When a (110) slab of zinc silicate-II (atoms: as cut) is calculated with r2SCAN+rVV10, the semilocal IP is 8.54 eV and the CBM depth below vacuum (semi-local functional) is 5.15 eV. When a (0001) slab of K₆Rb₆Cs₂Si₄Te₃F₂₄ [R3̄m] is calculated with r2SCAN, the semilocal IP is 2.67 eV and the CBM depth below vacuum (semi-local functional) is 0.07 eV.